According to Boltzmann equation in r2SCAN+U, Mo3Ni2Cs2O12 (P213, cubic) (temperature: 300) (remark: without scattering by spins) has an average lattice thermal conductivity at 300 K from the Boltzmann transport equation with r2SCAN+U of 0.91 W/(m·K), a lattice thermal conductivity along the least conductive direction at 300 K (BTE, r2SCAN+U) of 0.91 W/(m·K) and a lattice thermal conductivity anisotropy κ_max/κ_min at 300 K (r2SCAN+U, BTE) of 1.00.
At the DFT (r2SCAN) level, the (101) surface of Pd7Au2O10 (I41) shows a surface formation energy of 1.24 J/m2.